Calculated properties

1,5-cyclooctadiene adsorbed as an adlayer on Ir(211), 1.09 nm² cell, cod: 1,5-cyclooctadiene by rev-vdW-DF2 -> work function (0.9 per nm²) 4.45 eV, mean Bader charge per adsorbate (0.9 per nm²) -0.02 e, work function (1.8 per nm²) 3.91 eV, mean Bader charge per adsorbate (1.8 per nm²) -0.12 e, work function (2.7 per nm²) 4.00 eV, mean Bader charge per adsorbate (2.7 per nm²) -0.13 e
H-covered Ru(0001) at a coverage of 4.0 H atoms/nm², starting from the clean surface, 0.76 nm² supercell by rev-vdW-DF2//r2SCAN+rVV10 (remark: r2SCAN+rVV10 missed its lab check on level shifts) -> work function 5.25 eV, change in work function from the unmodified surface 0.02 eV